formula  case  theory  remark  result
non-crystalline In-Ga oxide of metal composition In:Ga = 1:1  O atom (bonded to 1 In and 2 Ga; 3.28 Å from the defect) at an O vacancy holding one H (charge -1; as H on metal; the missing O was bonded to 1 In and 2 Ga; nearest metals In at 1.5 Å, Ga at 1.7 Å, Ga at 2.7 Å, Ga at 3.5 Å and In at 3.7 Å)  HSE06 on r²SCAN geometries  such values missed their lab check; a learned potential made the glass; metals trap two of the electrons, and in HSE06 such forms are almost never as stable as charge +1  ¹⁷O C_Q 5.37 MHz
non-crystalline In-Zn oxide of metal composition In:Zn = 1:1  O atom (bonded to 1 In and 3 Zn; 2.95 Å from the defect) at interstitial H (charge -1; as a hydroxyl; nearest metals In at 2.3 Å, In at 2.7 Å, Zn at 2.8 Å, In at 2.8 Å and Zn at 3.0 Å)  r²SCAN  such values missed their lab check; a learned potential made the glass; it may ionize in a larger cell; metals trap two of the electrons, and in HSE06 such forms are almost never as stable as charge +1; includes a lasting rearrangement of the glass  ¹⁷O C_Q 1.40 MHz; EFG asymmetry parameter η 0.57
amorphous-phase InGaZnO₄  O atom (bonded to 2 In, 1 Ga and 1 Zn; 2.53 Å from the defect) at an O vacancy (charge 0; the missing O was bonded to 3 In and 1 Zn; nearest metals Zn at 1.6 Å, In at 1.6 Å, In at 2.3 Å, In at 2.5 Å and Ga at 3.6 Å)  HSE06 on r²SCAN geometries  such values missed their lab check; a learned potential made the glass  ¹⁷O C_Q 3.01 MHz
amorphous In-Ga-Zn oxide (In:Ga:Zn = 3:2:1)  O atom (bonded to 2 In and 1 Ga at 1.88 to 2.24 Å), defect-free, quenched sample 1  r²SCAN  such values missed their lab check; a learned potential made the glass  ¹⁷O C_Q 5.30 MHz; EFG asymmetry parameter η 0.46
a-In–Ga–Zn–O with cation ratio In:Ga:Zn = 5:1:6  O atom (bonded to 1 In, 1 Ga and 1 Zn; 1.63 Å from the defect) at interstitial H (charge +1; as a hydroxyl; nearest metals Zn at 2.4 Å, Zn at 2.5 Å, In at 2.5 Å, Zn at 2.5 Å and Ga at 2.6 Å)  HSE06 on r²SCAN geometries  such values missed their lab check; a learned potential made the glass  ¹⁷O C_Q 3.89 MHz
non-crystalline In-Ga oxide of metal composition In:Ga = 1:5  O atom (bonded to 1 In and 2 Ga at 1.85 to 2.12 Å), defect-free, melt-quenched sample 1  r²SCAN with semicore states  such values missed their lab check; a learned potential made the glass  ¹⁷O C_Q 6.27 MHz
a-In–Ga–Zn–O with cation ratio In:Ga:Zn = 3:1:1  O atom (bonded to 1 In, 1 Ga and 1 Zn; 3.88 Å from the defect) at an O vacancy (charge +2; the missing O was bonded to 2 In and 2 Zn; nearest metals Zn at 2.2 Å, Zn at 2.7 Å, In at 2.9 Å, Ga at 3.1 Å and Ga at 3.1 Å)  LAK on r²SCAN geometries  such values missed their lab check; a learned potential made the glass; the sign means little, as η is near 1  ¹⁷O C_Q -3.25 MHz
a-In–Ga–Zn–O with cation ratio In:Ga:Zn = 3:1:2  O atom (bonded to 3 In and 1 Zn; 3.58 Å from the defect) at an O vacancy holding one H (charge -1; as H on metal; the missing O was bonded to 3 In and 1 Zn; nearest metals Zn at 1.7 Å, In at 2.1 Å, In at 2.4 Å, In at 2.5 Å and In at 3.5 Å)  r²SCAN  such values missed their lab check; a learned potential made the glass; it may ionize in a larger cell; metals trap two of the electrons, and in HSE06 such forms are almost never as stable as charge +1; the sign means little, as η is near 1  ¹⁷O C_Q -1.19 MHz; EFG asymmetry parameter η 0.99